crystal & symmetry & case & method & remark & result \\
\hline
CoSnSi & P21/m & - & WC & - & density of states within about 0.2 eV of the Fermi energy 0.362 states/eV per atom \\
HfIr$_2$B$_2$ & I4/mmm & - & WC & - & density of states within about 0.2 eV of the Fermi energy 0.249 states/eV per atom \\
TaNbSi3C5 & P3m1 & at 4.5 GPa & DFT-r2SCAN & doubtful: the average over energy may be far from the value at the Fermi level itself, and can even change the other way & density of states within about 0.2 eV of the Fermi energy 0.315 states/eV per atom \\
cubic vanadium monocarbide & - & - & DFT (LDA) & - & density of states within about 0.2 eV of the Fermi energy 0.546 states/eV per atom; average v$_F$ 4.789 10⁵ m/s \\
Ba2V2Se2OF2 & I4/mmm & +1.5% uniaxial strain along [100], other dimensions held & DFT-PBEsol & not the ground state & density of states within about 0.2 eV of the Fermi energy 0.473 states/eV per atom; electron spin polarization in an energy window around E$_F$ 18.63 %; maximum spin magnetic moment on a single atom 1.071 μB; E$_{strain}$ 1.776 meV/atom; σ (uniaxial, tension positive) 2.148 GPa \\
Ag$_2$CuSn & P2/m & on the lattice of Ag2CuAl & DFT (LDA) & - & density of states within about 0.2 eV of the Fermi energy 0.278 states/eV per atom; average v$_F$ 10.41 10⁵ m/s \\
VPt2Al & Fm-3m & - & DFT-PBEsol & - & density of states within about 0.2 eV of the Fermi energy 1.177 states/eV per atom; average v$_F$ 2.650 10⁵ m/s; electron spin polarization in an energy window around E$_F$ 46.46 %; maximum spin magnetic moment on a single atom 1.442 μB \\
TaSi$_2$C$_3$ & P3m1 & -1% uniaxial strain along [0001] & DFT-HSE06 & - & density of states within about 0.2 eV of the Fermi energy 0.255 states/eV per atom; E$_{strain}$ 1.526 meV/atom; σ (uniaxial, tension positive) -4.309 GPa \\
Lu$_4$SnC$_2$Sb & P$\bar{6}$m2 & on the lattice of Sc4SnC2Sb & DFT-HSE06 & - & density of states within about 0.2 eV of the Fermi energy 0.240 states/eV per atom \\
Zr7Au & P4/mmm & - & mBEEF & - & density of states within about 0.2 eV of the Fermi energy 1.214 states/eV per atom \\
Ta$_5$Al & Cmmm & - & r2SCAN+SOC & - & density of states within about 0.2 eV of the Fermi energy 0.972 states/eV per atom \\
Ca$_4$Zn & I4/mmm & on the lattice of Sr4Zn & MS-PBEl & - & density of states within about 0.2 eV of the Fermi energy 1.059 states/eV per atom \\
alpha-ditantalum carbide & - & +1.2% shear strain between [11-20] and [1-100] & rSCAN & - & density of states within about 0.2 eV of the Fermi energy 0.234 states/eV per atom \\
Ba$_3$Ca & I4/mmm & on the lattice of Ba3Sr & rMS-RPBEl & - & density of states within about 0.2 eV of the Fermi energy 1.804 states/eV per atom; average v$_F$ 1.947 10⁵ m/s \\
Sr$_2$AlIn$_3$ & Cm & - & DFT-r2SCAN & - & density of states within about 0.2 eV of the Fermi energy 0.288 states/eV per atom; direction-averaged Drude plasma frequency 2.721 eV; ⟨ρλ⟩ (orientational average) 40.10 10⁻¹⁶ Ω m² \\
CaCoGeSi$_2$ & I4mm & - & DFT (LDA) & - & density of states within about 0.2 eV of the Fermi energy 0.356 states/eV per atom \\